Computed values

F6 In2 Pd1 in Fm-3m, cubic by r2SCAN => m_e* 1.71 m₀
Ge1 Sc1 Zr1 in P4/nmm, tetragonal by LDA => heat of formation -0.75 eV/atom